1. bare Ir(111) surface, ordered monolayer of the sulfonic acid C8H18O3S (R-SO3H → RSO3* + ½ H2, R = octyl), molecular coverage 4.49 nm⁻², 2 per periodic cell: BEEF-vdW on rev-vdW-DF2 geometries (remark: not checked against measurements) work function of the uncoated surface 5.72 eV